According to BLYP, the (010) monoclinic FeMnSc$_2$CGe$_2$ surface (Cm, monoclinic) (5.5 Å thick film) has a work function of 3.44 eV.
At the vdW-DF2 level, the (10-10) hexagonal Zr$_6$SiSb$_2$ surface (P-62m, hexagonal) (19.5 Å thick film) shows a work function of 3.39 eV.